First-principles data

Q: What does LDA give for TaNbC2 in No. 187 (+2.25% equibiaxial strain in (10-10))?
A: The electronic density of states at the Fermi level N(E_F) is 0.828 states/eV per atom and the Fermi-surface average of v_F is 3.623 10⁵ m/s.

Task: estimate the PBEsol result for WIr in No. 129.
Answer: electronic density of states at the Fermi level N(E_F) 0.624 states/eV per atom and Fermi-surface average of v_F 5.223 10⁵ m/s

Q: What does LDA give for Bi2SbS3 in P-3m1 (remark: doubtful)?
A: The electronic density of states at the Fermi level N(E_F) is 0.525 states/eV per atom.

Q: What does PBEsol give for WMoN2 in No. 25?
A: The electronic density of states at the Fermi level N(E_F) is 0.540 states/eV per atom and the Fermi-surface average of v_F is 5.272 10⁵ m/s.

Task: estimate the PBE result for fcc aluminum.
Answer: electronic density of states at the Fermi level N(E_F) 0.417 states/eV per atom and Fermi-surface average of v_F 14.37 10⁵ m/s

Q: What does PW91 give for ZrSiGeC in No. 160?
A: The electronic density of states at the Fermi level N(E_F) is 0.305 states/eV per atom and the Fermi-surface average of v_F is 4.995 10⁵ m/s.

Q: What does r2SCAN give for a 2D sheet of CuCo2I6 (remark: doubtful)?
A: The electronic density of states at the Fermi level N(E_F) is 0.662 states/eV per atom, the spin polarisation in the vicinity of the Fermi level is 67.61 % and the highest spin magnetic moment among all atomic sites is 0.916 μ_B.

Q: What does r2SCAN give for BaCu2As2 in I4/mmm?
A: The electronic density of states at the Fermi level N(E_F) is 0.480 states/eV per atom.

Task: estimate the LDA result for ditantalum silicide (Ta2Si) in No. 140 (-1% equibiaxial strain in (100)).
Answer: electronic density of states at the Fermi level N(E_F) 0.528 states/eV per atom, energy difference ΔE with respect to the unstrained lattice 3.370 meV atom⁻¹ and ⟨σ_∥⟩ (tension positive) -3.676 GPa

Q: What does LDA give for RbYCr2O6 in No. 123 (under uniaxial strain of -3.6% in the [100] direction)?
A: The electronic density of states at the Fermi level N(E_F) is 0.534 states/eV per atom, the spin polarisation in the vicinity of the Fermi level is 89.02 % and the highest spin magnetic moment among all atomic sites is 1.844 μ_B.

Task: estimate the PBEsol result for δ′-niobium nitride (-3% equibiaxial strain in (11-20)).
Answer: electronic density of states at the Fermi level N(E_F) 0.207 states/eV per atom, Fermi-surface average of v_F 5.265 10⁵ m/s, energy difference ΔE with respect to the unstrained lattice 43.20 meV atom⁻¹ and ⟨σ_∥⟩ (tension positive) -22.56 GPa

Task: estimate the rev-vdW-DF2 result for 3R-tantalum disulfide.
Answer: electronic density of states at the Fermi level N(E_F) 0.781 states/eV per atom and Fermi-surface average of v_F 2.762 10⁵ m/s

Task: estimate the PBE result for Mg6LaCu in No. 38 (at 1.5 gigapascals).
Answer: electronic density of states at the Fermi level N(E_F) 0.378 states/eV per atom

Q: What does revPBE+D3(BJ) give for CdCu3O4 in No. 6?
A: The electronic density of states at the Fermi level N(E_F) is 0.526 states/eV per atom.

Task: estimate the PBE result for AgDyO2 in No. 141.
Answer: electronic density of states at the Fermi level N(E_F) 0.365 states/eV per atom, spin polarisation in the vicinity of the Fermi level -96.95 % and highest spin magnetic moment among all atomic sites 4.829 μ_B

Q: What does optB88-vdW give for NbMoS4 in No. 187 (at 0.5 gigapascals)?
A: The electronic density of states at the Fermi level N(E_F) is 0.467 states/eV per atom.